DFT-r2SCAN predicts that monoclinic TaIrSi (space group P21/m) has a unscreened plasma energy of free electrons of 1.99 eV, a least unscreened plasma energy over polarisations of 1.44 eV, a lowest plasmon of 23.38 eV, a sunlight absorbed by an opaque piece of 48 %, a daylight through a 10 nm film of 17 % and a width of hyperbolic range of 0.00 eV.
DFT-r2SCAN gives La5Cu4As4O4Cl2 (space group I4/mmm) a unscreened plasma energy of free electrons of 2.07 eV, a least unscreened plasma energy over polarisations of 0.01 eV, a lowest plasmon of 1.06 eV, a width of clear window above plasmon of 0.00 eV, a sunlight absorbed by an opaque piece of 64 % and a daylight through a 10 nm film of 36 %.
DFT-r2SCAN predicts that cubic CrFe12Ge3 (space group Pm-3m) has a unscreened plasma energy of free electrons of 4.25 eV, a lowest plasmon of 16.92 eV, a plasmonic quality −ε1/ε2 at 633 nm of 0.32, a sunlight absorbed by an opaque piece of 38 %, a daylight through a 10 nm film of 19 % and a mean interband ε2 from 800 to 2500 nm of 34.
DFT-r2SCAN gives full-Heusler Ni2HfSn (space group Fm-3m) a unscreened plasma energy of free electrons of 4.14 eV, a lowest plasmon of 17.80 eV, a sunlight absorbed by an opaque piece of 52 %, a daylight through a 10 nm film of 28 % and a mean interband ε2 from 800 to 2500 nm of 19.
DFT-r2SCAN predicts that ScTi4S8 (space group R-3m) has a unscreened plasma energy of free electrons of 3.12 eV, a least unscreened plasma energy over polarisations of 1.82 eV, a sunlight absorbed by an opaque piece of 64 %, a daylight through a 10 nm film of 45 % and a mean interband ε2 from 800 to 2500 nm of 4.6.
DFT-r2SCAN predicts that hexagonal Y2Mg6Zr (space group P6/mmm) has a unscreened plasma energy of free electrons of 3.90 eV, a least unscreened plasma energy over polarisations of 3.30 eV, a lowest plasmon of 12.24 eV, a plasmonic quality −ε1/ε2 at 633 nm of 0.54, a sunlight absorbed by an opaque piece of 36 % and a daylight through a 10 nm film of 31 %.
DFT-r2SCAN predicts that tetragonal NdAg2Ge2 (space group I4/mmm) has a unscreened plasma energy of free electrons of 4.32 eV, a least unscreened plasma energy over polarisations of 3.92 eV, a lowest plasmon of 14.33 eV, a plasmonic quality −ε1/ε2 at 633 nm of 0.03, a sunlight absorbed by an opaque piece of 45 % and a daylight through a 10 nm film of 31 %.
DFT-r2SCAN predicts that orthorhombic LaCu2Ag (space group Cmcm) has a unscreened plasma energy of free electrons of 3.83 eV, a least unscreened plasma energy over polarisations of 3.58 eV, a lowest plasmon of 11.00 eV, a plasmonic quality −ε1/ε2 at 633 nm of 0.83, a sunlight absorbed by an opaque piece of 34 % and a daylight through a 10 nm film of 38 %.
DFT-r2SCAN gives Ni2PdPt (space group P4/mmm) a unscreened plasma energy of free electrons of 6.85 eV, a least unscreened plasma energy over polarisations of 6.72 eV, a plasmonic quality −ε1/ε2 at 633 nm of 0.77, a sunlight absorbed by an opaque piece of 26 %, a daylight through a 10 nm film of 21 % and a width of hyperbolic range of 0.00 eV.
DFT-r2SCAN predicts that monoclinic Pt2CuAu8 (space group C2/m) has a unscreened plasma energy of free electrons of 6.46 eV, a least unscreened plasma energy over polarisations of 6.21 eV, a lowest plasmon of 23.62 eV, a plasmonic quality −ε1/ε2 at 633 nm of 0.53, a sunlight absorbed by an opaque piece of 31 % and a daylight through a 10 nm film of 29 %.
DFT-r2SCAN gives W2CuAl5 (space group P4/mmm) a unscreened plasma energy of free electrons of 2.08 eV, a least unscreened plasma energy over polarisations of 1.82 eV, a lowest plasmon of 18.87 eV, a sunlight absorbed by an opaque piece of 52 %, a daylight through a 10 nm film of 20 % and a width of hyperbolic range of 0.00 eV.
DFT-r2SCAN gives orthorhombic Sc5Ti (space group Cmmm) a unscreened plasma energy of free electrons of 2.08 eV, a least unscreened plasma energy over polarisations of 1.75 eV, a lowest plasmon of 5.78 eV, a sunlight absorbed by an opaque piece of 48 %, a daylight through a 10 nm film of 33 % and a width of hyperbolic range of 0.00 eV.
DFT-r2SCAN gives orthorhombic LaNi12B6 (space group Cmc21) a unscreened plasma energy of free electrons of 2.33 eV, a least unscreened plasma energy over polarisations of 1.51 eV, a lowest plasmon of 18.07 eV, a plasmonic quality −ε1/ε2 at 633 nm of 0.20, a sunlight absorbed by an opaque piece of 41 % and a daylight through a 10 nm film of 27 %.
DFT-r2SCAN gives tetragonal YbNi4P2 (space group P42/mnm) a unscreened plasma energy of free electrons of 3.05 eV, a least unscreened plasma energy over polarisations of 2.79 eV, a lowest plasmon of 18.32 eV, a plasmonic quality −ε1/ε2 at 633 nm of 0.27, a sunlight absorbed by an opaque piece of 40 % and a daylight through a 10 nm film of 33 %.
DFT-r2SCAN predicts that cubic MgCu4Sb (space group F-43m) has a unscreened plasma energy of free electrons of 5.18 eV, a lowest plasmon of 15.05 eV, a plasmonic quality −ε1/ε2 at 633 nm of 0.55, a sunlight absorbed by an opaque piece of 33 %, a daylight through a 10 nm film of 21 % and a mean interband ε2 from 800 to 2500 nm of 43.
DFT-r2SCAN gives monoclinic PtAgAu (space group C2/m) a unscreened plasma energy of free electrons of 5.77 eV, a least unscreened plasma energy over polarisations of 5.28 eV, a lowest plasmon of 23.02 eV, a plasmonic quality −ε1/ε2 at 633 nm of 0.33, a sunlight absorbed by an opaque piece of 36 % and a daylight through a 10 nm film of 25 %.
DFT-r2SCAN predicts that Sc6As3Se2S (space group C2/m) has a unscreened plasma energy of free electrons of 4.34 eV, a least unscreened plasma energy over polarisations of 3.98 eV, a lowest plasmon of 1.41 eV, a width of clear window above plasmon of 0.00 eV, a sunlight absorbed by an opaque piece of 57 % and a daylight through a 10 nm film of 54 %.
DFT-r2SCAN gives Y5AsS4 (space group Immm) a unscreened plasma energy of free electrons of 5.69 eV, a least unscreened plasma energy over polarisations of 5.10 eV, a lowest plasmon of 2.40 eV, a width of clear window above plasmon of 0.00 eV, a plasmonic quality −ε1/ε2 at 633 nm of 2.8 and a sunlight absorbed by an opaque piece of 32 %.
DFT-r2SCAN gives tetragonal HfMnPt2 (space group P4/mmm) a unscreened plasma energy of free electrons of 5.34 eV, a least unscreened plasma energy over polarisations of 3.46 eV, a sunlight absorbed by an opaque piece of 45 %, a daylight through a 10 nm film of 25 %, a width of hyperbolic range of 0.00 eV and a mean interband ε2 from 800 to 2500 nm of 21.
DFT-r2SCAN predicts that orthorhombic CaIrGa2Al2 (space group Pmma) has a unscreened plasma energy of free electrons of 3.82 eV, a least unscreened plasma energy over polarisations of 3.23 eV, a lowest plasmon of 14.94 eV, a sunlight absorbed by an opaque piece of 47 %, a daylight through a 10 nm film of 15 % and a width of hyperbolic range of 0.00 eV.
DFT-r2SCAN gives hexagonal YV2B6 (space group P6/mmm) a unscreened plasma energy of free electrons of 3.45 eV, a least unscreened plasma energy over polarisations of 3.32 eV, a lowest plasmon of 8.65 eV, a sunlight absorbed by an opaque piece of 49 %, a daylight through a 10 nm film of 24 % and a width of hyperbolic range of 0.00 eV.
DFT-r2SCAN gives tetragonal TaNb14Ru (space group P4/mmm) a unscreened plasma energy of free electrons of 6.99 eV, a lowest plasmon of 10.59 eV, a plasmonic quality −ε1/ε2 at 633 nm of 0.15, a sunlight absorbed by an opaque piece of 31 %, a daylight through a 10 nm film of 18 % and a width of hyperbolic range of 0.00 eV.
r2SCAN+rVV10 gives rhombohedral USb (space group R-3m) a unscreened plasma energy of free electrons of 2.23 eV, a least unscreened plasma energy over polarisations of 2.00 eV, a lowest plasmon of 10.98 eV, a sunlight absorbed by an opaque piece of 60 %, a daylight through a 10 nm film of 39 % and a width of hyperbolic range of 0.00 eV.
r2SCAN+rVV10 gives monoclinic Y6Si2AsTe3 (space group C2/m) a unscreened plasma energy of free electrons of 3.04 eV, a least unscreened plasma energy over polarisations of 2.71 eV, a lowest plasmon of 0.79 eV, an interband onset of 0.78 eV, a width of clear window above plasmon of 0.00 eV and a sunlight absorbed by an opaque piece of 63 %.
DFT-r2SCAN gives rhombohedral Ti2V3Ni (space group R-3m) a unscreened plasma energy of free electrons of 3.21 eV, a least unscreened plasma energy over polarisations of 2.71 eV, a lowest plasmon of 17.96 eV, a plasmonic quality −ε1/ε2 at 633 nm of 0.20, a sunlight absorbed by an opaque piece of 36 % and a daylight through a 10 nm film of 19 %.
DFT-r2SCAN gives hexagonal Hf6PdSn2 (space group P-62m) a unscreened plasma energy of free electrons of 4.08 eV, a least unscreened plasma energy over polarisations of 1.94 eV, a lowest plasmon of 15.89 eV, a plasmonic quality −ε1/ε2 at 633 nm of 0.05, a sunlight absorbed by an opaque piece of 44 % and a daylight through a 10 nm film of 24 %.
DFT-r2SCAN gives tetragonal Zr2Cu4As5 (space group I4/mmm) a unscreened plasma energy of free electrons of 3.70 eV, a least unscreened plasma energy over polarisations of 1.74 eV, a lowest plasmon of 18.20 eV, a plasmonic quality −ε1/ε2 at 633 nm of 0.10, a sunlight absorbed by an opaque piece of 41 % and a daylight through a 10 nm film of 24 %.
r2SCAN+rVV10 predicts that monoclinic In4GaBi3 (space group C2/m) has a unscreened plasma energy of free electrons of 6.61 eV, a least unscreened plasma energy over polarisations of 5.22 eV, a lowest plasmon of 12.25 eV, a plasmonic quality −ε1/ε2 at 633 nm of 1.3, a sunlight absorbed by an opaque piece of 17 % and a daylight through a 10 nm film of 14 %.
DFT-r2SCAN predicts that tetragonal Ta8Au (space group I4/mmm) has a unscreened plasma energy of free electrons of 4.62 eV, a least unscreened plasma energy over polarisations of 3.93 eV, a lowest plasmon of 21.31 eV, a plasmonic quality −ε1/ε2 at 633 nm of 0.28, a sunlight absorbed by an opaque piece of 36 % and a daylight through a 10 nm film of 22 %.
DFT-r2SCAN gives tetragonal LaScPt2Cu (space group I-4m2) a unscreened plasma energy of free electrons of 3.82 eV, a least unscreened plasma energy over polarisations of 3.73 eV, a lowest plasmon of 11.40 eV, a sunlight absorbed by an opaque piece of 45 %, a daylight through a 10 nm film of 34 % and a width of hyperbolic range of 0.00 eV.
DFT-r2SCAN predicts that PdSbS (space group Pca21) has a unscreened plasma energy of free electrons of 3.04 eV, a least unscreened plasma energy over polarisations of 2.65 eV, a lowest plasmon of 18.24 eV, a sunlight absorbed by an opaque piece of 51 %, a daylight through a 10 nm film of 28 % and a width of hyperbolic range of 0.00 eV.
DFT-r2SCAN gives rhombohedral La6RuIr2Pd (space group R3) a unscreened plasma energy of free electrons of 2.40 eV, a least unscreened plasma energy over polarisations of 2.23 eV, a lowest plasmon of 10.24 eV, a sunlight absorbed by an opaque piece of 47 %, a daylight through a 10 nm film of 25 % and a width of hyperbolic range of 0.00 eV.